orthorhombic Sr8S2Te5Se [Immm, orthorhombic]
functional: HSE06 hybrid DFT
energy of mixing from Sr4SSe3 and Sr4STe3 in the Cmmm structure: 21.98 meV/atom

orthorhombic Sr8S2TeSe5 [Immm, orthorhombic]
functional: HSE06 hybrid DFT
energy of mixing from Sr4SSe3 and Sr4STe3 in the Cmmm structure: 5.394 meV/atom